DFT results

GGA-PBE predicts that RbMg2AsS (I-4m2) has a single-crystal elastic constant C11 of 50.61 GPa, a single-crystal elastic constant C12 of 23.10 GPa, a single-crystal elastic constant C13 of 15.81 GPa, a single-crystal elastic constant C33 of 70.95 GPa and a single-crystal elastic constant C44 of -0.33 GPa.
SevenNet-l3i5 (machine-learned potential) gives NbLaO3 (Pm-3m) a single-crystal elastic constant C11 of 359.2 GPa, a single-crystal elastic constant C12 of 107.1 GPa and a single-crystal elastic constant C44 of -6.34 GPa.
PET-MAD-S 1.6 (machine-learned potential) gives Al4C2Ge (R3m) a single-crystal elastic constant C11 of 192.0 GPa, a single-crystal elastic constant C12 of 70.93 GPa, a single-crystal elastic constant C13 of 58.28 GPa, a single-crystal elastic constant C33 of 174.2 GPa and a single-crystal elastic constant C44 of -6.78 GPa.
LDA gives ScLi5N2Te (P4/mmm) (on the lattice of Li5GaN2Te) a single-crystal elastic constant C11 of 80.25 GPa, a single-crystal elastic constant C12 of 23.79 GPa, a single-crystal elastic constant C13 of 23.65 GPa, a single-crystal elastic constant C33 of 265.9 GPa and a single-crystal elastic constant C44 of -19.03 GPa.
MEAM (force field) predicts that Mn3Fe2Ni5 (P4/mmm) has a single-crystal elastic constant C11 of 100.2 GPa, a single-crystal elastic constant C12 of 221.7 GPa, a single-crystal elastic constant C13 of 152.5 GPa, a single-crystal elastic constant C33 of 194.5 GPa and a single-crystal elastic constant C44 of 89.78 GPa.
PET-OMat-S (machine-learned potential) predicts that Sb2Ga3N5 (R3m) has a single-crystal elastic constant C11 of 224.0 GPa, a single-crystal elastic constant C12 of 86.68 GPa, a single-crystal elastic constant C13 of 14.95 GPa, a single-crystal elastic constant C33 of 70.96 GPa and a single-crystal elastic constant C44 of -58.06 GPa.
GGA-PBEsol gives ScLaO3 (P3m1) (remark: doubtful: the cell is unstable against strain in DFT) a single-crystal elastic constant C11 of 201.1 GPa, a single-crystal elastic constant C12 of 158.2 GPa, a single-crystal elastic constant C13 of 83.53 GPa, a single-crystal elastic constant C33 of 142.2 GPa and a single-crystal elastic constant C44 of 66.85 GPa.
MACE-MPA-0 (machine-learned potential) gives Sn2FeCuO6 (R3) a single-crystal elastic constant C11 of 229.1 GPa, a single-crystal elastic constant C12 of 143.8 GPa, a single-crystal elastic constant C13 of 95.11 GPa, a single-crystal elastic constant C33 of 165.4 GPa and a single-crystal elastic constant C44 of 6.94 GPa.
GGA-PBE gives HfSiC2 (P3m1) (remark: doubtful: the cell is unstable against strain in DFT) a single-crystal elastic constant C11 of 284.8 GPa, a single-crystal elastic constant C12 of 95.31 GPa, a single-crystal elastic constant C13 of 94.27 GPa, a single-crystal elastic constant C33 of 355.8 GPa and a single-crystal elastic constant C44 of -5.42 GPa.
GFN1-xTB (tight binding) predicts that Pt (Fm-3m) has a single-crystal elastic constant C11 of 198.7 GPa, a single-crystal elastic constant C12 of 188.8 GPa and a single-crystal elastic constant C44 of -15.31 GPa. In experiments on it, the C11 is 346.7 GPa (cubic, single crystal), the C12 is 251 GPa (cubic, single crystal, 298 K) and the C44 is 76.5 GPa (single crystal, 300 K).
PET-OMAD-S (machine-learned potential) predicts that In5LiSe8 (F-43m) has a single-crystal elastic constant C11 of 57.84 GPa, a single-crystal elastic constant C12 of 43.72 GPa and a single-crystal elastic constant C44 of -20.30 GPa.
r²SCAN gives InNi2Ge (Fm-3m) (remark: doubtful: the cell is unstable against strain in DFT) a single-crystal elastic constant C11 of 169.2 GPa, a single-crystal elastic constant C12 of 128.2 GPa and a single-crystal elastic constant C44 of -32.03 GPa.
SevenNet-0 (machine-learned potential) predicts that KY3S3TeSe (P-6) has a single-crystal elastic constant C11 of 34.53 GPa, a single-crystal elastic constant C12 of 42.24 GPa, a single-crystal elastic constant C13 of 14.41 GPa, a single-crystal elastic constant C33 of 44.55 GPa and a single-crystal elastic constant C44 of 3.78 GPa.
MACE-MPA-0 (machine-learned potential) predicts that BiAgO2 (R-3m) (remark: doubtful: the cell is unstable against strain in DFT) has a single-crystal elastic constant C11 of 150.0 GPa, a single-crystal elastic constant C12 of 109.3 GPa, a single-crystal elastic constant C13 of 73.40 GPa, a single-crystal elastic constant C33 of 97.50 GPa and a single-crystal elastic constant C44 of -15.23 GPa.
PET-OMat-S (machine-learned potential) gives Pb2ZnSeTe2 (P-3m1) a single-crystal elastic constant C11 of 49.57 GPa, a single-crystal elastic constant C12 of 46.94 GPa, a single-crystal elastic constant C13 of 33.96 GPa, a single-crystal elastic constant C33 of 67.34 GPa and a single-crystal elastic constant C44 of 8.76 GPa.
SevenNet-l3i5 (machine-learned potential) predicts that CdSiN2 (P3m1) (on the lattice of ZnSiN2) has a single-crystal elastic constant C11 of 299.6 GPa, a single-crystal elastic constant C12 of 236.1 GPa, a single-crystal elastic constant C13 of 319.2 GPa, a single-crystal elastic constant C33 of 652.9 GPa and a single-crystal elastic constant C44 of -17.99 GPa.
GGA-PBE gives HfGeO4 (P-4m2) a single-crystal elastic constant C11 of 239.5 GPa, a single-crystal elastic constant C12 of 248.7 GPa, a single-crystal elastic constant C13 of 69.95 GPa, a single-crystal elastic constant C33 of 178.5 GPa and a single-crystal elastic constant C44 of -98.29 GPa.
PET-OMAD-S (machine-learned potential) predicts that InPdAu (F-43m) has a single-crystal elastic constant C11 of 100.5 GPa, a single-crystal elastic constant C12 of 117.3 GPa and a single-crystal elastic constant C44 of -14.23 GPa.
MACE-MPA-0 (machine-learned potential) gives W2Ca3O9 (R-3c) a single-crystal elastic constant C11 of 142.6 GPa, a single-crystal elastic constant C12 of 58.99 GPa, a single-crystal elastic constant C13 of 14.55 GPa, a single-crystal elastic constant C33 of 116.2 GPa and a single-crystal elastic constant C44 of -94.06 GPa.
MACE-MPA-0 (machine-learned potential) gives WTiAg2S6 (R3) a single-crystal elastic constant C11 of 65.07 GPa, a single-crystal elastic constant C12 of 70.37 GPa, a single-crystal elastic constant C13 of 32.95 GPa, a single-crystal elastic constant C33 of 70.30 GPa and a single-crystal elastic constant C44 of -17.73 GPa.
MACE-MPA-0 (machine-learned potential) predicts that Ba2OsCdC6 (Fm-3m) has a single-crystal elastic constant C11 of 84.80 GPa, a single-crystal elastic constant C12 of 53.28 GPa and a single-crystal elastic constant C44 of -15.06 GPa.
PET-OMat-S (machine-learned potential) gives InCu2Ag (F-43m) a single-crystal elastic constant C11 of 93.42 GPa, a single-crystal elastic constant C12 of 97.16 GPa and a single-crystal elastic constant C44 of 39.34 GPa.
PET-OMAD-S (machine-learned potential) gives LiSb2 (Pa-3) a single-crystal elastic constant C11 of -13.77 GPa, a single-crystal elastic constant C12 of 68.25 GPa and a single-crystal elastic constant C44 of -26.21 GPa.
PET-OMat-S (machine-learned potential) predicts that SrHg2As2 (I4/mmm) has a single-crystal elastic constant C11 of 43.01 GPa, a single-crystal elastic constant C12 of 31.26 GPa, a single-crystal elastic constant C13 of 25.93 GPa, a single-crystal elastic constant C33 of 44.72 GPa and a single-crystal elastic constant C44 of -3.95 GPa.